First-principles data

DFT (PBEsol) predicts that a neutral Si-on-Ir antisite in ThIrSi3 (space group I4mm) (25-atom cell, from the pure elements) has a defect formation energy of 3.75 eV.
DFT-LDA gives a neutral Ni-on-Ir antisite in IrRh2NiAl4 (space group R-3m) (32-atom cell, from the pure elements) (remark: doubtful: it includes the strain energy of another functional's geometry) a defect formation energy of 0.88 eV.